Cd5HgS2Te4 (P3m1)
functional: DFT-PBEsol
calculated HOMO-LUMO energy gap ΔEHL: 0.000 eV

ScPd4As2 (P4_2/mnm)
functional: DFT-PBEsol
bulk modulus K: 153 GPa

Ca2NiN2 (I4/mmm), arsenic-for-nitrogen substitution (As_N), 1 out of 12
functional: DFT-r2SCAN
total spin magnetic moment of the cell: 0.000 μ_B
maximum local spin moment: 1.128 μ_B

CaZn2Si2 (I4/mmm), arsenic-for-silicon substitution (As_Si), 1 out of 10
functional: DFT-HSE06
substitution energy E_sub: -0.13 eV

Nb2CrFe2Ru (C2/m)
functional: PET-OMat-S (machine-learned potential)
S-wave velocity of the polycrystalline material: 2.690 km s⁻¹
Debye characteristic temperature from elastic data: 373.3 K

Pd8AuSn6 (10-11) surface (R-3), t_film = 12.4 Å
functional: HSE12s
calculated band gap Eg: 0.00 eV

ZrAg3S4 (P-43m), neutral silver vacancy (V_Ag), supercell size: 32 atoms
functional: DFT-r2SCAN
DOS within ~0.4 eV of EF: 0.684 states/eV per atom

Hg2Zn3S5 (Imm2)
functional: r2SCAN+SOC
remark: doubtful: it includes the strain energy of another functional's geometry
ΔEf: -0.68 eV atom⁻¹

SrYZn2Ga2 (P-3m1), neutral Ga-on-Zn antisite, 24-atom cell
functional: r2SCAN+SOC
DOS within ~0.4 eV of EF: 0.349 states/eV per atom

ScTaRuIr (F-43m), hafnium-for-tantalum substitution (Hf_Ta), 1 out of 8
functional: DFT-PBEsol
DOS within ~0.4 eV of EF: 0.784 states/eV per atom

Sn2InSbTe5 (P2_1)
functional: HISS+SOC
calculated lowest direct band-gap energy E_dir: 1.304 eV

MgFeAlO4 (Imma)
functional: DFT-r2SCAN
cell parameter a: 5.764 Å
length of lattice vector b: 5.809 Å
c-axis lattice parameter: 8.231 Å

CaY2Cu (110) surface (P4/mmm), t_film = 12.4 Å
functional: HSEsol+SOC
calculated band gap Eg: 0.00 eV

Sn2Pt2SSe7 (Cm), 2D slab, 1L nanosheet
functional: rVV10
orientationally averaged effective hole mass (harmonic average): 0.458 m0

YNiZn11 (P-1), neutral zinc vacancy (V_Zn) (next to 2 Ni and 8 Zn), supercell size: 26 atoms
functional: DFT-r2SCAN
DOS within ~0.4 eV of EF: 0.379 states/eV per atom

CaPdGa2Si (C2)
functional: AM05
DOS within ~0.4 eV of EF: 0.316 states/eV per atom

Sc3NiZn2 (Cmmm)
functional: DFT-PBEsol
DOS within ~0.2 eV of EF: 0.717 states/eV per atom

WMn2Si (P4/mmm), Al substituting for Si, 1 in 8
functional: r2SCAN+rVV10
remark: doubtful
total spin magnetic moment of the cell: 0.000 μ_B
maximum local spin moment: 0.000 μ_B

NaCuS (P6_3/mmc), neutral interstitial oxygen (O_i), supercell size: 24 atoms
functional: HISS
calculated max. energy gap near EF: 2.177 eV
calculated HOMO-LUMO energy gap ΔEHL: 2.177 eV

Sn3GeSSe7 (Cm)
functional: HISS
calculated lowest direct band-gap energy E_dir: 1.444 eV
orientationally averaged effective hole mass (harmonic average): 0.390 m0

AsNbO4 (P2_1), germanium-for-arsenic substitution (Ge_As), 1 out of 4
functional: DFT-r2SCAN
total spin magnetic moment of the cell: 1 μ_B
maximum local spin moment: 0.150 μ_B

TiNi4P2 (001) surface (P4_2/mnm), t_film = 7.0 Å
functional: SOGGA
workfunction: 4.74 eV

K2CdSiTe4, slab model of the (100) surface, film thickness ~13 Å, plane indexed on the ordered lattice
functional: TASK
valence band maximum below the vacuum level: 5.52 eV

W7Ag (100) surface (Cmmm), t_film = 7.9 Å
functional: HISS
remark: doubtful: it includes the strain energy of another functional's geometry
surface energy: 3.87 J/m^2

PtNiS4 (P2/m), 2D slab, 1L nanosheet
functional: HSE06+D3(BJ)
calculated lowest direct band-gap energy E_dir: 1.473 eV

CaZnPH (11-20) surface (P6_3mc), t_film = 4.0 Å
functional: DFT-PBEsol
calculated lowest direct band-gap energy E_dir: 2.067 eV

LaScIn (P4/nmm)
functional: DFT-HSE06
calculated band gap Eg: 0.00 eV

Ti2Te (110) surface (I4/mmm), t_film = 12.3 Å
functional: DFT-r2SCAN
workfunction: 3.57 eV

Ti4Au4Al3Tl (P-43m)
functional: DFT-PBEsol
remark: doubtful
mean clamped-ion dielectric constant: 26.29
zero-frequency electronic refractive index (directional average): 5.127

HfZrIr4Zn2 (P4/mmm), neutral zirconium vacancy (V_Zr), supercell size: 32 atoms
functional: r2SCAN+SOC
DOS within ~0.4 eV of EF: 0.314 states/eV per atom

LiLuTe2 (R-3m), (11-20) surface, 10.5 Å film
functional: DFT-HSE06
surface energy: 0.63 J/m^2

Ti5Cr3N8 (P4mm), carbon-for-nitrogen substitution (C_N) (site 7 of 8), with 12.5% carbon
functional: DFT-PBEsol
DOS within ~0.4 eV of EF: 0.526 states/eV per atom
spin polarisation in the vicinity of the Fermi level: 6.78 %
total spin magnetic moment of the cell: 4.716 μ_B
maximum local spin moment: 1.962 μ_B